Calculated properties

Compound & Symmetry & Case & Functional & Remark & Result \\
\hline
gaseous Y(EtCp) & - & name: (ethylcyclopentadienyl)yttrium & B2GP-PLYP-D3(BJ)//ωB97X-D3(BJ) & a ground state's spin is unsure & relative electronic energy of the triplet (singlet = 0) 0.51 eV \\
clean Ge(001)-(2×1) under −3.0% biaxial strain & - & reaction Ge2H6(g) → GeH3* + GeH3* (dissociative adsorption; the two halves go to facing atoms of two dimer rows) at whichever two nearby dimer atoms give the lowest path (bare Ge and bare Ge), 2.41 nm² cell & transition-state theory on rev-vdW-DF2//r2SCAN+rVV10 & r2SCAN+rVV10 missed its lab check on barriers & log10 r (r in s⁻¹ per free site), from the gas phase at 1 Torr and 300 °C -0.6; log10 r (r in s⁻¹ per free site), from the gas phase at 1 Torr and 400 °C -0.3; log10 r (r in s⁻¹ per free site), from the gas phase at 1 Torr and 500 °C -0.1; log10 of the rate constant in s⁻¹ from the adsorbed state at 300 °C 6.5; log10 of the rate constant in s⁻¹ from the adsorbed state at 400 °C 7.3; log10 of the rate constant in s⁻¹ from the adsorbed state at 500 °C 8.0 \\
CO adsorbed at the Al-terminated γ-TiAl(110) surface & - & - & optB88-vdW//rev-vdW-DF2 & the same calculation in rev-vdW-DF2 missed its lab check on binding energies & harmonic ΔG$_{ads}$ at 200 °C, 10 Pa -0.38 eV; harmonic ΔG$_{ads}$ at 300 °C, 10 Pa -0.13 eV; harmonic ΔG$_{ads}$ at 400 °C, 10 Pa 0.11 eV \\
CaGa$_{2}$ & P6$_{3}$/mmc, hexagonal & r2SCAN structure & DFT-HSE06 & - & average Fermi velocity 6.77 ×10⁵ m/s \\
H_i defect in amorphous In-Ga-Sn oxide, cation ratio In:Ga:Sn = 4:1:1 & - & charge +1, as a hydroxyl whose O is bonded to Ga at 2.03 Å, Sn at 2.31 Å, In at 2.35 Å, with the next O 1.4 Å from H & DFT-r2SCAN & a learned potential made the glass; this method's wavenumbers just missed their lab check & harmonic O–H stretch wavenumber 2174 cm-1; d(O–H) 1.049 Å; Bader charge on H 0.63 e \\
gas-phase reaction ZnH(SH) → Zn + H2S & - & - & ωB97M-V//PBE0-D3(BJ) in PySCF & not checked against measurements; spin-contaminated & one-step enthalpic barrier at 298 K 282.8 kJ mol⁻¹ \\
product complex of the vapor-phase ligand redistribution Sn(CH$_{3}$)$_{4}$ + AlH$_{3}$ → SnH(CH$_{3}$)$_{3}$ + AlH$_{2}$(CH$_{3}$) & - & singlet & PBE0-D3(BJ)//ωB97X-D3(BJ) & not checked against measurements & enthalpy change from the free reactants at 298 K -65.9 kJ mol⁻¹ \\
the gas-phase reaction Si(CH3)3(N(CH3)2) + cyclo[NHSiH2NHSiH2] → Si(CH3)3(NHSiH2NHSiH2N(CH3)2) & - & second reactant: a molecular model of a silazane ring of two Si; surface modeled: silicon nitride & PBE0-D3(BJ)//ωB97X-D3(BJ) & not checked against measurements; a structure keeps a stray imaginary mode & ΔH$_{r}$(T = 298 K) -117.0 kJ mol⁻¹ \\
cyclic C(C(C)(CH$_{3}$))CHCHC(CH$_{3}$)CHCH adsorbed on Ru(0001) & - & - & rev-vdW-DF2 & this method missed its lab check & formation energy (reference species: CH$_{4}$(g), H$_{2}$(g)) 6.76 eV \\
indium gallium oxide (amorphous, 2 In per 1 Ga) & - & O atom (bonded to 2 In and 1 Ga; to 3 In and 1 Ga without the defect; 2.87 Å from the defect) at an O vacancy (charge +2; the missing O was bonded to 1 In and 2 Ga; nearest metals Ga at 2.1 Å, In at 2.4 Å, Ga at 2.6 Å, In at 3.3 Å and In at 3.3 Å) & DFT-r2SCAN & such values missed their lab check; a learned potential made the glass & oxygen-17 quadrupolar coupling C_Q -3.45 MHz; electric-field-gradient (EFG) asymmetry η 0.89 \\
amorphous InGaZnO$_{4}$ & - & O atom (bonded to 2 In and 2 Zn at 1.87 to 2.30 Å), defect-free, quenched sample 8 & HSE06 on r2SCAN geometries & such values missed their lab check; a learned potential made the glass & oxygen-17 quadrupolar coupling C_Q -2.67 MHz \\
tin substituting for zinc together with added hydrogen near the amorphous Al$_{2}$O$_{3}$/amorphous InGaZn$_{4}$O$_{7}$ interface & - & 0.3 Å into the amorphous InGaZn4O7 from interface 1 & DFT-HSE06 & one site in one model; shallow levels aren't counted; its depth differs with its charge & stable charge state at the VBM of amorphous InGaZn$_{4}$O$_{7}$ 3 e; q at E$_{F}$ = E$_{CBM}$ of amorphous InGaZn$_{4}$O$_{7}$ 1 e \\
rutile TiO2 with 1 Be for Ti and 1 O vacancy in 12 formula units & - & lowest arrangement found, stress-free, space group P1, the ideal rutile cell's axes a ≤ b & r2SCAN+rVV10 & not checked against measurements; the cell is polar, so this may be a frozen ferroelectric's response; undoped rutile TiO2 comes out much too soft; includes local shifts around the defects & ionic polarization calculated from formal charges 12.9 μC cm⁻² \\
HI adsorbed on bare Cu(111) & - & coverage 1.14 per nm², intact & RPBE & the same calculation in r2SCAN+rVV10 missed its lab check; at best metastable, as a reacted form is lower in r2SCAN+rVV10 & ΔE$_{ads}$ (negative means binding) -0.02 eV \\
RhCl(CO)$_{2}$* → Rh(CO)$_{2}$* + Cl* on Rh(111) with 3.0 × 10¹⁴ Cl atoms/cm² present beforehand & - & 1.01 nm² cell & r2SCAN+rVV10//rev-vdW-DF2 & the same calculation in rev-vdW-DF2 missed its lab check on clean surfaces' barriers; the slab's lower magnetic state isn't used & barrier height from the adsorbed reactant to the transition state 0.48 eV; apparent activation energy relative to the gas-phase reactant -3.48 eV; coverage-induced shift of the transition-state energy from its clean-surface value, both relative to the gas phase 0.41 eV \\
Mo$_{3}$Si (trimolybdenum silicide) & Pm$\bar{3}$n, cubic & off-center N on the Mo site & RPBE + defect scattering theory & not checked against measurements & Δρ$_{0}$/c in the dilute limit 20.3 μΩ cm per at.% \\
zinc-blende GaP & F-43m & O on P's site next to a vacancy of Ga, in its lowest form at each charge & DFT-HSE06 & not checked against measurements & variation in defect formation energy with Fermi level at the top of the valence band, charge state -1, isotropic volume change of -1.5% -198 meV; variation in defect formation energy with Fermi level at the top of the valence band, charge state -1, isotropic volume change of +1.5% 172 meV; formation energy shift for q = -1 at E$_{F}$ = E$_{V}$ under +2% in-plane biaxial strain on (001), energetically preferred orientation 39 meV; E$_{form}$(ε = -1%) − E$_{form}$(ε = 0), uniaxial σ ∥ [110], q = -1, E$_{F}$ = E$_{V}$, lowest-energy orientation -202 meV; E$_{form}$(ε = +1%) − E$_{form}$(ε = 0), uniaxial σ ∥ [110], q = -1, E$_{F}$ = E$_{V}$, lowest-energy orientation -13 meV \\
displacement of 3 H$_{2}$O from [Cu(H$_{2}$O)$_{6}$]²⁺(aq) by C$_{2}$H$_{2}$O$_{2}$S²⁻(aq) to form [Cu(C$_{2}$H$_{2}$O$_{2}$S)(H$_{2}$O)$_{3}$](aq) & - & ligand, in any protonation state: thioglycolate & r2SCAN-D4/SMD//B3LYP-D4 with no outer waters & the same calculation in ωB97M-V/SMD missed its lab check; the method's mean absolute error on like measurements is 8.8 log units & binding constant expressed as log10 K at 25 °C 36.3 \\
Si substituting for Al at the Σ5 (210)[001] symmetric tilt grain boundary in NiAl with the CsCl structure & - & one solute atom per 0.73 nm² & DFT-PBEsol & not checked against measurements & effect of solute on work of separation, per solute atom, Rice-Wang (positive = cohesion-enhancing, negative = embrittling), ground-state solute site on either fracture surface -0.15 eV \\
the gas-phase reaction Si(CH3)3(OCH3) + Si(CH3)(OSiH3)3 → Si(CH3)4 + Si(OCH3)(OSiH3)3 & - & second reactant: a molecular model of a methyl; surface modeled: a low-k organosilicate & transition-state theory with Eckart tunneling on r2SCAN-D4//ωB97X-D3(BJ) & not checked against measurements & log₁₀ of the rate coefficient in cm³ molecule⁻¹ s⁻¹ at 100 °C in the high-pressure limit -50.5; log₁₀ of the rate coefficient in cm³ molecule⁻¹ s⁻¹ at 200 °C in the high-pressure limit -43.6; log₁₀ of the rate coefficient in cm³ molecule⁻¹ s⁻¹ at 300 °C in the high-pressure limit -39.1; log₁₀ of the rate coefficient in cm³ molecule⁻¹ s⁻¹ at 400 °C in the high-pressure limit -35.9 \\
adsorbate-free Si(100) with buckled Si-Si dimers in a p(2×2) arrangement & - & C atom (bonded to O and Mo; C-O 1.14 Å, C-Mo 2.07 Å; one of 3 alike) of intact adsorbed Mo(CO)6, coverage 0.85 per nm² & HSE06 ΔSCF on r2SCAN+rVV10 geometries & not checked against measurements; at best metastable, as a reacted form is lower; less sure, as electrons probably drifted into a level that the hole pulls down & core-level C 1s binding-energy shift (relative to C bonded to O and Mo in gaseous hexacarbonylmolybdenum) -1.22 eV \\
gas-phase reaction C2H6 → 2 CH3 & - & - & optB88-vdW//PBE0-D3(BJ) & - & ΔH$_{r}$(T = 298 K) 366.0 kJ mol⁻¹ \\
Mn_Hf in free-standing monolayer 1T-HfS$_{2}$ & - & - & dielectric-dependent range-separated hybrid r2SCAN & such values missed their lab check & (0/-1) thermodynamic transition level above the valence band edge 1.52 eV; (0/-1) thermodynamic transition level below the conduction band edge 1.54 eV; ε(0/-1) vs. vacuum -5.98 eV; (-1/-2) thermodynamic transition level above the valence band edge 2.18 eV; (-1/-2) thermodynamic transition level below the conduction band edge 0.88 eV; ε(-1/-2) vs. vacuum -5.32 eV \\
Ti(HF)NF2 adsorbed on N/Ti-terminated TiN(100) & - & - & rev-vdW-DF2 & a bond is so stretched that an adsorbate may be little more than its pieces; some starts fell apart, so it may be short-lived & Ti-N bond length of the adsorbed species 1.72 Å \\
gaseous MgF⁻ & - & singlet, anion of: magnesium monofluoride & ωB97X-D3(BJ) & - & Mg–F separation 1.847 Å \\
amorphous In-Ga-Zn oxide (In:Ga:Zn = 10:1:1) & - & In atom (bonded to 6 O at 2.17 to 2.45 Å), defect-free, quenched sample 4 & LAK on r2SCAN geometries & such values missed their lab check, which had only other elements; a learned potential made the glass & C_Q(¹¹⁵In) -138 MHz \\
alpha-germanium telluride & - & Mg$_{Ge}$ center & r2SCAN+rVV10 with HSE06 band edges & this method missed its lab check & stable dopant charge state q (the only one) 0.00 e \\
CF$_{2}$ on non-crystalline HfO$_{2}$ with 6.7 F per nm² & - & coverage 0.84 per nm², reacted: split into CF (on Hf and O) and F (on Hf), 1 C-F bond opened & RPBE-D3//r2SCAN+rVV10 & not checked against measurements; one small patch, and a learned potential made the glass; the surface is metastable, as it has a lower form; other products may be lower & ΔE$_{ads}$, reactive, from the gas phase (exothermic < 0) -1.27 eV \\
one O2 molecule on free-standing monolayer h-BN with a six-atom hole (one ring) whose 6 rim atoms each carry one H & - & - & rev-vdW-DF2 on r2SCAN+rVV10 geometries & r2SCAN+rVV10 missed its lab check on the few such cases measured; bonds of the sheet break open; the molecule pulls one of the sheet's atoms from its place; one such state, which may not be the lowest & energy relative to the free gas (dissociated and chemisorbed) -6.57 eV \\
polar orthorhombic (Pca21) Hf0.5Zr0.5O2 with Sc on 12.5% of the cation sites and Nb on 12.5% of the cation sites & - & stress-free, one quasi-random Hf12Zr12Sc4Nb4O64 cell, uniform polarization reversal through the tetragonal structure & r2SCAN+rVV10 & not checked against measurements & ferroelectric switching barrier 53.7 meV per formula unit; energy difference between the reversed and initial states at fixed dopant positions -1.6 meV per formula unit; P$_{s}$ along c (ΔP/2) 55.1 μC cm⁻² \\
Σ5 (310)[001] symmetric tilt grain boundary in rutile SnO2 & - & - & DFT-r2SCAN & - & largest interstitial void radius, measured to the nearest nucleus 2.28 Å \\
a-In–Ga–Zn–O with cation ratio In:Ga:Zn = 5:1:6 & - & O atom (bonded to 2 In, 1 Ga and 1 Zn; 3.27 Å from the defect) at an O vacancy holding two H (charge +2; as one H on metal and a hydroxyl; the missing O was bonded to 2 In and 1 Ga; nearest metals Ga at 1.7 Å, In at 2.1 Å, Zn at 3.2 Å, In at 3.3 Å and Zn at 3.4 Å) & HSE06 on r2SCAN geometries & such values missed their lab check; a learned potential made the glass & oxygen-17 quadrupolar coupling C_Q 3.97 MHz \\